{"compound": "AuInO2", "space_group": "R-3m", "method": "SevenNet-l3i5 (machine-learned potential)", "V/N [Å^3/atom]": 15.4}